Calculated properties

| Formula | Space group | Case | Method | Volume [Å3/atom] |
|---|---|---|---|---|
| FePd | #194 | biaxial ε∥ = -1%, (0001) plane | SevenNet-l3i5 (machine-learned potential) | 14 |